First-principles data

According to rev-vdW-DF2, adsorbed BF + adsorbed H → adsorbed HF + adsorbed B over Mo(110) (remark: not checked against measurements) has a reaction energy (each species adsorbed separately) of 2.05 eV.